{"compound": "Mg1 Na1 O2 Rb1", "space_group": "C2/c, #15", "system": "(001) face, 9.3-Å-thick slab", "method": "DFT (PBEsol)", "electron affinity [eV]": 1.8}
{"compound": "Au1 Bi2 Ni1", "space_group": "P-3m1, #164", "system": "(10-10) face, 15.0-Å-thick slab", "method": "HSEsol+SOC", "electron work function [eV]": 4.3}
{"compound": "hafnium germanate (HfGeO4)", "space_group": "P4/nbm, #125", "method": "LAK", "50th-percentile optical transition energy [eV]": 10.38}
{"compound": "Al2 Fe1 Li1 O6", "space_group": "C2/m, #12", "method": "PBEsol+U", "remark": "not the ground state", "highest spin moment of any atom [μB]": 2.877}